DFT results

clean Si(001)-2×1 at an in-plane strain of −1.5%, reaction SiH3CH3(g) → SiH2CH3* + H* (dissociative adsorption) at the two atoms of one dimer (bare Si and bare Si), periodic surface cell, 2.29 nm² by transition-state theory on HSE06-D3(BJ)//r2SCAN+rVV10 (remark: r2SCAN+rVV10 missed its lab check on barriers) → log10 of the rate in s⁻¹ per unoccupied site for gas-phase reactant at 1 Torr crossing the barrier at 400 °C 4.1, log10 of the rate in s⁻¹ per unoccupied site for gas-phase reactant at 1 Torr crossing the barrier at 600 °C 3.6, log10 of the rate in s⁻¹ per unoccupied site for gas-phase reactant at 1 Torr crossing the barrier at 800 °C 3.3, log10 of the rate in s⁻¹ per unoccupied site for gas-phase reactant at 1 Torr crossing the barrier at 1000 °C 3.2, log₁₀ of the first-order rate constant for reaction from the adsorbed state, in s⁻¹, at 400 °C 9.7, log₁₀ of the first-order rate constant for reaction from the adsorbed state, in s⁻¹, at 600 °C 10.2